DFT results

Nb1 Sn1 Ti1 V1 (#216) was studied in BEEF-vdW (remark: doubtful: the moment doesn't fit the electron count, so bands are partly filled on this k-mesh), where its largest spin moment on one atom equals 1.152 μB.

Within PET-OMAD-S (machine-learned potential), Hf3CP (Cmcm) is found to have a volume of 15.6 Å³/atom.

Na1 O6 Ru1 Sr2 (#14) was studied in DFT (r2SCAN), where its largest spin moment on one atom equals 0.616 μB.

An In_{Ga} center in Co3 Ga2 La1 (#191) (1 in 12) was studied in r²SCAN+rVV10, where its density of states within about 0.4 eV of the Fermi level equals 0.717 states/eV per atom, its spin polarisation near the Fermi level equals -39.62 %, its net spin moment of the cell equals 17.58 μB and its largest spin moment on one atom equals 1.739 μB.

Within hybrid DFT (HSE06), the (101) surface of RuRh4Al5 (P4/mmm) (11.7 Å film) (remark: doubtful: it includes the strain energy of another functional's geometry) is found to have a surface energy of 2.93 J/m2.

Within hybrid DFT (HSE06), an Al1 Au2 Ca1 Ga1(100) slab (#119) (6.2 Å film) is found to have a work function of 3.74 eV.

Within DFT (PBEsol), an As_{Cu} center (site 2 of 2) in Ba1 Cu3 O4 (#65) (1 in 12) (remark: doubtful: the moment doesn't fit the electron count, so bands are partly filled on this k-mesh) is found to have a density of states within about 0.4 eV of the Fermi level of 0.308 states/eV per atom, a spin polarisation near the Fermi level of -2.06 %, a net spin moment of the cell of 0.984 μB and a largest spin moment on one atom of 0.357 μB.

Within PET-MAD-S 1.6 (machine-learned potential), N5 Sc1 Zr4 (#87) is found to have a bulk modulus of 217 GPa.

The (11-20) surface of CuCoS2 (R-3m) (8.3 Å film) was studied in DFT (r2SCAN), where its ionization energy equals 5.53 eV.

Within r²SCAN+SOC, a V_{Ga}⁰ center (next to 2 As and 2 Sb) in As2 Ga4 P1 Sb1 (#38) (32-atom cell, from the pure elements) (remark: doubtful: it includes the strain energy of another functional's geometry) is found to have a defect formation energy of 2.09 eV.

Within DFT (r2SCAN), Pb4SnSe2STe2 (Amm2) is found to have an energy of formation of -0.51 eV/atom.

A Hg_{Ga} center in Ga2 S2 Se1 (#109) (1 in 12) was studied in WC (remark: doubtful: the moment doesn't fit the electron count, so bands are partly filled on this k-mesh), where its calculated widest gap near the Fermi level equals 2.009 eV and its calculated gap between filled and empty levels equals 0.000 eV.

Within DFT (r2SCAN), Ag1 Ca1 Ga1 Mg1 (#216) is found to have a volume of 21.2 Å³/atom.

Within MACE-MPA-0 (machine-learned potential), Al1 N3 Sc2 (#12) is found to have a shear modulus (Hill average) of 141.6 GPa, a Young's modulus (Hill average) of 350.4 GPa, a Poisson's ratio (Hill average) of 0.237, a longitudinal speed of sound in a polycrystal of 9.911 km/s, a transverse speed of sound in a polycrystal of 5.820 km/s and an elastic Debye temperature of 876.7 K.

Co1 Ga1 Mn1 (#107) was studied in DFT (r2SCAN) (remark: without LO-TO splitting), where its top optical phonon equals 270 cm-1.

An O_{N} center in C4 Hf3 N1 Zr2 (#166) (1 in 4) was studied in r²SCAN+rVV10, where its substitution energy equals -1.80 eV.

Within hybrid DFT (HSE06), a H_{i}⁰ center in Al3 Ga2 Ru1 Sc3 (#157) (27-atom cell, from the pure elements) (remark: doubtful: it includes the strain energy of another functional's geometry) is found to have a defect formation energy of -0.39 eV.

Within hybrid DFT (HSE06), a Cu1 Mo1 Ti6(100) slab (#139) (8.6 Å film) (remark: doubtful: it includes the strain energy of another functional's geometry) is found to have a surface energy of 1.80 J/m2.

Ru4 Sc1 Zr3 (#166) was studied in DFT (PBEsol), where its elastic constant C33 equals 285.6 GPa, its elastic constant C44 equals 105.1 GPa, its Poisson's ratio (Hill average) equals 0.299, its longitudinal speed of sound in a polycrystal equals 5.839 km/s, its transverse speed of sound in a polycrystal equals 3.124 km/s and its elastic Debye temperature equals 406.9 K.

The (110) surface of V3W5 (P4/mmm) (4.4 Å film) was studied in HISS, where its density of states within about 0.2 eV of the Fermi level equals 0.902 states/eV per atom.

Within DFT (PBEsol), Al1 Ni1 Rh2 (#225) is found to have a lowest optical phonon at the zone centre (negative if imaginary) of 161.7 cm⁻¹.

A Sn_{Hf} center (next to 2 S and 4 Se) in a sheet of Hf2 S7 Se3 Zr3 (1 in 4) was studied in hybrid DFT (HSE06), where its calculated widest gap near the Fermi level equals 1.296 eV and its calculated gap between filled and empty levels equals 1.296 eV.

A v_{C}⁰ center in C2 V3 (#167) (40-atom cell) was studied in DFT (r2SCAN), where its density of states within about 0.4 eV of the Fermi level equals 0.546 states/eV per atom.

Within hybrid DFT (HSE06), an As_{Ag}⁰ center in Ag1 As4 Ca2 Pd3 (#115) (40-atom cell, from the pure elements) (remark: doubtful: it includes the strain energy of another functional's geometry) is found to have a defect formation energy of 0.81 eV.